We ran r2SCAN+rVV10//rev-vdW-DF2 on the splitting of surface-bound NO into adsorbed nitrogen and oxygen atoms on Al/Ni-terminated NiAl(110) (remark: not checked against measurements) and found that its Δ_rE for separately adsorbed species is -2.72 eV.